DFT results

When the gas-phase dissociative electron attachment e⁻ + Ru(EtCp)(CO) → Ru(CO) + EtCp⁻ is calculated with B2GP-PLYP-D3(BJ)//ωB97X-D3(BJ) (remark: not checked against measurements), the 0 K thermochemical threshold energy is 2.08 eV.
We ran RPBE//rev-vdW-DF2 on the reaction HBr* → Br* + H* on Al-terminated Al3Ti(110) (remark: not checked against measurements) and found that its surface reaction energy ΔE, each adsorbate in its own cell is -1.21 eV.
When wurtzite-structure GaN containing 4.17 at.% zinc and 4.17 at.% tin relative to total cations (fully relaxed, single Ga44Zn2Sn2N48 SQS) is calculated with r²SCAN+rVV10, the effective coordination number (ECN) of N is 4.0 and the d_mean(N), bond length is 1.952 angstrom.
When O_P in gallium phosphide (charge state +1) is calculated with r²SCAN, the O-Ga bond length (3 nearest Ga atoms) is 2.03 angstrom, the harmonic oxygen–gallium stretch constant for the 3 closest gallium atoms is 3.3 eV/Å², the 4th shortest O–Ga interatomic distance is 3.13 angstrom and the O–Ga stretching force constant for the 4th nearest Ga atom is -1.2 eV/Å².
When Zn_Al in α-alumina (energetically preferred configuration in each charge state) is calculated with r²SCAN (remark: the supercell may bias an open shell's anisotropy; not checked against measurements), the P_min (q = 0), lowest principal value of the elastic dipole tensor Pij (P > 0 for expansion) is 4.3 eV, the middle principal value of the elastic dipole tensor Pij at q = 0 (positive = expands the crystal) is 7.5 eV and the highest principal component of the elastic dipole tensor, P_max (charge state 0, positive for expansion of the host) is 8.7 eV.
When the reaction Mg(C5H5)2(g) → MgC5H5* + C5H5* (dissociative adsorption; MgC5H5 goes to the Ga atom and C5H5 to the As atom) at two top atoms that surface each other across a trough (bare Ga and bare As) on clean GaAs(110) (1.35 nm² cell) is calculated with transition-state theory on r²SCAN+rVV10 (remark: this method missed its lab check on barriers; a lower path may exist), the common logarithm of the rate constant in s⁻¹ for going from an intermediate over the barrier at 400 °C is -4.6, the common logarithm of the rate constant in s⁻¹ for going from an intermediate over the barrier at 550 °C is -1.3 and the common logarithm of the rate constant in s⁻¹ for going from an intermediate over the barrier at 700 °C is 1.0.
We ran HSE06 on r²SCAN geometries on a Zn atom (bonded to 4 O; 3.87 Å from the defect) at an O vacancy holding two H (charge +2; as one H on metal and a hydroxyl; the missing O was bonded to 3 In and 1 Zn; nearest metals Zn at 2.1 Å, In at 2.1 Å, In at 2.2 Å, In at 2.7 Å and Zn at 2.8 Å) in amorphous In-Zn oxide (In:Zn = 1:3) (remark: such values missed their lab check; a learned potential made the glass) and found that its ⁶⁷Zn NQCC (C_Q) is -18.9 MHz.
When a Zn atom (bonded to 4 O at 1.92 to 2.15 Å) in non-crystalline In–Ga–Zn oxide with [In]:[Ga]:[Zn] = 4:2:3 (defect-free, melt-quenched sample 4) is calculated with LAK on r²SCAN geometries (remark: such values missed their lab check; a learned potential made the glass), the ⁶⁷Zn NQCC (C_Q) is -27.2 MHz.
When a neutral He atom interacting with a neutral Se atom in vacuum (spin-polarized (unrestricted), lowest state found) is calculated with scalar-relativistic r²SCAN, the N↑ − N↓ at 0.07 Å separation is 0.00, the N↑ − N↓ at 0.1 Å separation is 0.00, the N↑ − N↓ at 0.125 Å separation is 0.00, the N↑ − N↓ at 0.15 Å separation is 0.00, the N↑ − N↓ at 0.2 Å separation is 0.00 and the N↑ − N↓ at 0.25 Å separation is 0.00.
We ran GGA-PBEsol on an isolated Mo adatom on single-layer MoTe2 (remark: the same calculation in r2SCAN+rVV10 missed its lab check on barriers; the adatom is metastable, as it's lower once it enters or rearranges the surface; assumes that the spin changes freely along the path; functionals disagree on its spin) and found that its surface migration energy by the hopping mechanism, easiest direction is 0.466 eV.
When the reaction Hf(NMe2)4 → C8H23HfN4* + H* (by C-H scission; Hf(NMe2)4 = tetrakis(dimethylamido)hafnium) at a full inhibitor layer of butylphosphonic acid (bound by BuPO3H2 → PC4H10O3* + H*; 3.8 per nm²), less one molecule per cell, on bare C54 TiSi2(001) surface (lateral cell area 1.57 nm², under 10 Pa of gas) is calculated with transition-state theory on optB88-vdW//r²SCAN+rVV10 (remark: not checked against measurements; assumes that the H is carried off; the slab has a lower form; with estimated vibrations), the log10 of the net rate per site in s⁻¹ at 150 °C, ignoring competing reactions is -7.3, the log10 of the net rate per site in s⁻¹ at 250 °C, ignoring competing reactions is -7.2 and the log10 of the net rate per site in s⁻¹ at 350 °C, ignoring competing reactions is -7.2.
When a free-standing (110) slab of tetragonal (P42/nmc) HfO2 with 8 cation layers (3.6 x 3.6 x 5.2 Å reference cell for hkl, uncovered surfaces) is calculated with PBEsol on r²SCAN+rVV10 geometries (remark: not checked against measurements), the E(parent bulk) − E(monoclinic P21/c bulk) is 134.8 meV per cation.
We ran PBEsol + non-self-consistent spin-orbit coupling on rescaled r²SCAN geometries on a free-standing 2.32 nm thick (110) film of RhAl (Pm-3m) (11 atomic layers, 300 K, current along [1-10]) (remark: not checked against measurements) and found that its width-normalised Sharvin conductance GSh/W is 10.4 G₀/nm, its ballistic conductance per unit cross-sectional area is 0.348 ×10¹⁵ S/m², its area-normalized ballistic conductance relative to bulk is 0.824 and its conductivity relative to bulk at the same constant relaxation time is 0.709.
We ran rev-vdW-DF2//r²SCAN+rVV10 on the reaction Si-H* + Ge2H6 → Si-GeH2(GeH3)* + H2 on Si(100)-(2×1):H with one H per dimer atom (1.18 nm² of surface per supercell) (remark: r2SCAN+rVV10 missed its lab check on barriers) and found that its energy barrier with respect to the adsorbed state is 2.09 eV and its transition-state level, with the zero of energy at the separated reactants is 1.74 eV.
We ran transition-state theory on rev-vdW-DF2//r²SCAN+rVV10 on the reaction HfCl4 → HfCl3* + Cl* at a full inhibitor layer of ethanol (bound by EtOH → C2H5O* + ½ H2; 5.7 per nm²) on bare ruthenium(0001) (lateral cell area 1.57 nm², under 10 Pa of gas) (remark: not checked against measurements; a higher saddle may lie on the way; from a constrained structure, not a true saddle; the inhibitors move aside, over an unknown barrier; the top may be a constrained point on the way into the layer; with estimated vibrations) and found that its log10 of the surface reaction rate constant relative to the adsorbed state, k in s⁻¹, T = 250 °C is 7.4.
We ran RPBE on a single Cu adatom on Cu(111) with Pd in a quarter of its top layer (remark: the same calculation in r2SCAN+rVV10 missed its lab check on metal adatoms; the added element's arrangement is assumed) and found that its E_ads (vs. isolated atom, negative = bound) is -2.245 eV.
We ran r²SCAN with HSE06 band edges on H_Si in B20 ruthenium monosilicide (remark: a charge may not be stable; a further charge may be stable; this method missed its lab check) and found that its lowest stable charge state is -3 e.
We ran scalar-relativistic MP2 on a neutral As atom interacting with a neutral Ru atom in vacuum (lowest state found, referenced to the free atoms) (remark: not checked against measurements) and found that its interatomic potential at 0.45 Å is 3060.6 eV, its interatomic potential at 0.5 Å is 2195.1 eV, its interatomic potential at 0.6 Å is 1158.9 eV, its interatomic potential at 0.7 Å is 665.7 eV, its interatomic potential at 0.8 Å is 407.0 eV and its interatomic potential at 0.9 Å is 255.9 eV.
We ran scalar-relativistic r²SCAN on an isolated pair of neutral K and Au atoms (lowest electronic state found, positive if the Au end is positive) and found that its dipole moment with the atoms 0.3 Å apart is 3.43 D, its dipole moment with the atoms 0.35 Å apart is 3.31 D, its dipole moment with the atoms 0.4 Å apart is 2.88 D, its dipole moment with the atoms 0.45 Å apart is 0.87 D, its dipole moment with the atoms 0.5 Å apart is -1.15 D and its dipole moment with the atoms 0.6 Å apart is -1.95 D.
When SiH2Cl adsorbed on Ni/Si-terminated NiSi(111) precovered with 1.9 (Cp) per nm² (1.54 nm² cell) is calculated with rev-vdW-DF2 (remark: this method missed its lab check on clean surfaces; the clean surface's cell may differ in width), the ΔΔE_ads vs. clean surface (positive = weaker binding) is -0.07 eV.
When B_Si-Sn_Si in low quartz (silica) (charge 0, spin 1/2, about C1 symmetry, nucleus: Si with 4 O at 1.61 to 1.63 Å, 3.86 Å from the atom with the most spin) is calculated with PBEsol on HSE06 geometries (remark: the isotropic part lacks core polarization), the Fermi-contact hyperfine coupling a for silicon-29 is 1.02 MHz and the ²⁹Si dipolar hyperfine coupling T (A∥ = a_iso + 2T) is -0.18 MHz.
When a Cl atom (in BCl2; bonded to B; one of 2 alike) of reacted BCl3 (split into BCl2 (on N) and Cl (on Ga)) on bare GaN(10-10) (coverage 1.01 per nm²) is calculated with PBEsol ΔSCF on r²SCAN+rVV10 geometries (remark: not checked against measurements; other products may be lower), the Cl 2p3/2 core-level shift (CLS) from the line of Cl bound to B in gas-phase BCl3 is -1.23 eV.
We ran LAK + Boltzmann transport with a constant mean free path on Nb2CAs MAX phase (P63/mmc) (relaxed using the r2SCAN functional) (remark: the same calculation in r2SCAN missed its lab check) and found that its ordinary RH (B ∥ a, B → 0, 295 K) is -0.339 ×10⁻¹⁰ m³/C, its normal Hall coefficient at 295 K in a weak magnetic field parallel to c (negative for n-type conduction) is -1.94 ×10⁻¹⁰ m³/C and its ordinary RH at 295 K (low-field limit, directional average, negative if electron-like) is -0.874 ×10⁻¹⁰ m³/C.
When monoclinic ZrO2 (P21/c) (in-plane lattice fixed to the polar phase's (011) plane at 0% biaxial strain, most stable orientation of this phase) is calculated with r²SCAN (remark: not checked against measurements), the min(apc, bpc, cpc) is 5.127 angstrom, the intermediate pseudo-cubic cell parameter is 5.286 angstrom and the largest of the three pseudocubic cell lengths is 5.435 angstrom.